With TASK on r²SCAN geometries, we obtain for InGaZnO4 (R3m) with Hf on 11.1% of the Ga sites (1.4×10²¹ cm⁻³) (crystal with Ga and Zn in separate layers, periodic array of neutral dopants, at the undoped r2SCAN lattice, no spin-orbit coupling) (remark: not checked against measurements) a Fermi energy E_F above the conduction-band minimum (CBM) of 1.222 eV.